First-principles data

WSTe, sheet by HSE06@PBE (remark: doubtful) → valence band maximum below the vacuum level 5.91 eV